1. Ta₅Al₃C (101̄0) surface in P6₃/mcm: r2SCAN workfunction 4.56 eV
2. Pt₂Al₃ (112̄0) surface in P3̄m1: r2SCAN+rVV10 workfunction 4.94 eV
3. erbium monobismuthide (ErBi) in Fm3̄m, (100) face: r2SCAN workfunction 3.99 eV
4. CoIr₄ (112) surface in I4/m: r2SCAN workfunction 5.09 eV
5. TaRuB in Pmma, (311) surface: r2SCAN workfunction 4.72 eV
6. TcFe₄ (115) surface in Fmmm: r2SCAN workfunction 4.84 eV
7. Ir₂In₃ (0001) surface in P3̄m1: r2SCAN workfunction 4.37 eV
8. Zr3As in P42/n, (100) surface: r2SCAN+rVV10 workfunction 3.44 eV
9. Sc₂S (001) surface in P4/nmm: PBEsol workfunction 3.64 eV
10. rock-salt lanthanum monotelluride (100) surface in Fm3̄m: r2SCAN workfunction 2.80 eV
11. ruthenium tetraboride (RuB₄) in Pnnm, (101) face: r2SCAN+rVV10 workfunction 4.70 eV
12. MoRu₃P₂ (010) surface in Pmn2₁: r2SCAN workfunction 4.80 eV
13. Pd₄AuCd₃ (111) surface in Pmmm: r2SCAN workfunction 4.46 eV
14. Sr₂Ag₂Al (310) surface in Immm: r2SCAN workfunction 3.06 eV
15. BaPt (101̄2) surface in P6₃/mmc: r2SCAN+rVV10 workfunction 2.51 eV
16. LiRhIn₂ (110) surface in Fm3̄m: PBEsol workfunction 4.28 eV
17. Hg₂InBr (170) surface in Cmcm: r2SCAN+rVV10 workfunction 4.27 eV
18. Ca₂RhZn₆ (011̄2) surface in R3̄m: r2SCAN workfunction 3.22 eV
19. Sc₄SbTe₃ (100) surface in I4/mmm: r2SCAN workfunction 3.22 eV
20. AgCu7P8N16 in I-4, (100) surface: PBEsol workfunction 5.44 eV
21. RhAuSn₂ (112̄0) surface in P3̄m1: r2SCAN workfunction 4.52 eV
22. ScCo (211) surface in Pm3̄m: r2SCAN workfunction 3.37 eV
23. YZr₄N₅ (103) surface in Immm: r2SCAN workfunction 2.04 eV
24. YIr₂Si (0001) surface in P6₃/mmc: r2SCAN+rVV10 workfunction 2.94 eV